DFT results

DFT-r2SCAN run on monoclinic MgZn11Al [C2/m] finished: unscreened plasma energy of free electrons = 6.53 eV, least unscreened plasma energy over polarisations = 6.11 eV, lowest plasmon = 12.23 eV, plasmonic quality −ε1/ε2 at 633 nm = 1.1, sunlight absorbed by an opaque piece = 18 %, daylight through a 10 nm film = 10 %
DFT-r2SCAN run on VFe4Pt [F-43m] finished: unscreened plasma energy of free electrons = 3.68 eV, lowest plasmon = 20.20 eV, plasmonic quality −ε1/ε2 at 633 nm = 0.03, sunlight absorbed by an opaque piece = 38 %, daylight through a 10 nm film = 18 %, mean interband ε2 from 800 to 2500 nm = 51
DFT-r2SCAN run on tetragonal TaPt5Cu2 [I4/mmm] finished: unscreened plasma energy of free electrons = 3.45 eV, least unscreened plasma energy over polarisations = 3.39 eV, lowest plasmon = 21.69 eV, sunlight absorbed by an opaque piece = 39 %, daylight through a 10 nm film = 15 %, width of hyperbolic range = 0.00 eV
DFT-r2SCAN run on Mg2VRh3 [Cmmm] finished: unscreened plasma energy of free electrons = 2.45 eV, least unscreened plasma energy over polarisations = 2.36 eV, lowest plasmon = 14.72 eV, sunlight absorbed by an opaque piece = 41 %, daylight through a 10 nm film = 14 %, width of hyperbolic range = 0.00 eV
DFT-r2SCAN run on rhombohedral Y4Pt2Zn [R-3m] finished: unscreened plasma energy of free electrons = 3.46 eV, least unscreened plasma energy over polarisations = 3.39 eV, lowest plasmon = 12.19 eV, plasmonic quality −ε1/ε2 at 633 nm = 0.63, sunlight absorbed by an opaque piece = 42 %, daylight through a 10 nm film = 50 %
DFT-r2SCAN run on tetragonal Hf4Ru5In [P4/mmm] finished: unscreened plasma energy of free electrons = 3.93 eV, least unscreened plasma energy over polarisations = 3.16 eV, lowest plasmon = 12.92 eV, sunlight absorbed by an opaque piece = 49 %, daylight through a 10 nm film = 23 %, width of hyperbolic range = 0.00 eV
DFT-r2SCAN run on monoclinic Re2SbO6 [C2/c] finished: unscreened plasma energy of free electrons = 2.49 eV, least unscreened plasma energy over polarisations = 0.63 eV, sunlight absorbed by an opaque piece = 64 %, daylight through a 10 nm film = 64 %, width of hyperbolic range = 0.23 eV, mean interband ε2 from 800 to 2500 nm = 13
DFT-r2SCAN run on tetragonal TiNi9Si2 [P4/mmm] finished: unscreened plasma energy of free electrons = 2.18 eV, lowest plasmon = 18.46 eV, plasmonic quality −ε1/ε2 at 633 nm = 0.35, sunlight absorbed by an opaque piece = 36 %, daylight through a 10 nm film = 16 %, width of hyperbolic range = 0.00 eV
DFT-r2SCAN run on triclinic platinum monoboride [P-1] finished: unscreened plasma energy of free electrons = 5.48 eV, least unscreened plasma energy over polarisations = 4.37 eV, lowest plasmon = 23.47 eV, interband onset = 0.43 eV, sunlight absorbed by an opaque piece = 51 %, daylight through a 10 nm film = 26 %
DFT-r2SCAN run on orthorhombic CaScZr2N4 [Imma] finished: unscreened plasma energy of free electrons = 4.68 eV, least unscreened plasma energy over polarisations = 4.49 eV, lowest plasmon = 1.72 eV, width of clear window above plasmon = 0.84 eV, sunlight absorbed by an opaque piece = 54 %, daylight through a 10 nm film = 90 %
DFT-r2SCAN run on monoclinic Sc2HfZrN4 [P2/m] finished: unscreened plasma energy of free electrons = 6.54 eV, least unscreened plasma energy over polarisations = 6.39 eV, lowest plasmon = 2.45 eV, width of clear window above plasmon = 0.43 eV, plasmonic quality −ε1/ε2 at 633 nm = 5.2, sunlight absorbed by an opaque piece = 27 %
DFT-r2SCAN run on hexagonal Pd5AuIn3 [P6_3/mcm] finished: unscreened plasma energy of free electrons = 5.20 eV, least unscreened plasma energy over polarisations = 5.00 eV, lowest plasmon = 11.29 eV, plasmonic quality −ε1/ε2 at 633 nm = 0.74, sunlight absorbed by an opaque piece = 32 %, daylight through a 10 nm film = 40 %